First-principles data

transition-state theory on r2SCAN+rVV10 predicts that a single Mo adatom at a close-packed Mo(110) step with Bi occupying half of the edge sites in alternation (remark: this method missed its lab check on barriers; the adatom is metastable, as it's lower once it enters or rearranges the surface; the slab's magnetism may be an artefact; the added element's arrangement is assumed) has a terrace site-to-site jump frequency per path at 25 °C of 390 s⁻¹, a terrace site-to-site jump frequency per path at 100 °C of 35000 s⁻¹, a terrace site-to-site jump frequency per path at 250 °C of 5.8e+06 s⁻¹ and a terrace site-to-site jump frequency per path at 400 °C of 9.9e+07 s⁻¹.